Calculated properties

| Compound | Space group | Case | Method | Energy relative to the unstrained structure [meV per atom] | Mean in-plane stress (negative in compression) [GPa] |
|---|---|---|---|---|---|
| Li3 S3 Sc2 Te3 Y1 | P31m | under biaxial strain of +1.6% in the (101̄0) plane, other dimensions fixed | PET-OMAD-S (machine-learned potential) | 3.587 | 1.462 |